{"formula": "SiO2: α-quartz with 2 N and 1 O added, structure a26502", "xc": "DFT-r2SCAN", "energy relative to the starting structure [eV]": -1.72}
{"formula": "InAs: the InAs(110) surface with 1 O and 2 S added, structure c88027", "xc": "DFT-r2SCAN", "energy relative to the starting structure [eV]": -0.09}
{"formula": "Si: the Si(001) surface with 2 P and 2 H added, structure 0d8880", "xc": "PBEsol", "energy relative to the starting structure [eV]": -2.99}
{"formula": "MgO: MgO with 1 B and 1 N added, and 2 Mg and 1 O removed, in charge state −2, structure a31b03", "xc": "DFT-r2SCAN", "energy relative to the starting structure [eV]": -0.91}
{"formula": "HfO2: polar orthorhombic HfO2 with 1 N, 1 Zr and 3 H added, and 1 Hf and 1 O removed, in charge state +2, structure dd5d5b", "xc": "PBEsol", "energy relative to the starting structure [eV]": -0.03}
{"formula": "In2O3: In2O3 with 1 Al, 1 N and 2 H added, and 1 In removed, in charge state −1, structure 356cd3", "xc": "PBEsol", "energy relative to the starting structure [eV]": -4.39}
{"formula": "Ru: the Ru(0001) surface with 1 O and 2 H added, structure dfec28", "xc": "PBEsol", "energy relative to the starting structure [eV]": -1.32}
{"formula": "Al2O3: α-Al2O3 with 1 C and 2 Ga added, and 1 Al and 1 O removed, in charge state −1, structure a600db", "xc": "PBEsol", "energy relative to the starting structure [eV]": -0.67}
{"formula": "SiC: 4H-SiC with 3 C, 1 P and 1 H added, and 1 Si removed, in charge state +1, structure 8083a4", "xc": "PBEsol", "energy relative to the starting structure [eV]": 0.78}
{"formula": "ZrO2: monoclinic ZrO2 with 2 H added, structure e1e143", "xc": "DFT-r2SCAN", "energy relative to the starting structure [eV]": -1.41}
{"formula": "TiN: the TiN(001) surface with 1 Cl and 2 O added, and 1 N removed, structure 1024c0", "xc": "DFT-r2SCAN", "energy relative to the starting structure [eV]": -0.28}
{"formula": "C: diamond with 4 H added, in charge state −1, structure 6195a1", "xc": "DFT-r2SCAN", "energy relative to the starting structure [eV]": -2.26}
{"formula": "Ge: germanium with 1 F and 1 Ge added, in charge state +1, structure fe024a", "xc": "PBEsol", "energy relative to the starting structure [eV]": -0.16}
{"formula": "CdTe: CdTe with 1 In and 1 P added, and 1 Cd and 2 Te removed, in charge state −2, structure 7f0e36", "xc": "DFT-r2SCAN", "energy relative to the starting structure [eV]": -0.42}
{"formula": "GaN: GaN with 4 H added, structure 3f3da1", "xc": "PBEsol", "energy relative to the starting structure [eV]": -1.71}
{"formula": "defect in monolayer MoS₂ obtained by adding 1 H and removing 3 Mo (model 44021b)", "xc": "PBEsol", "energy relative to the starting structure [eV]": -2.87}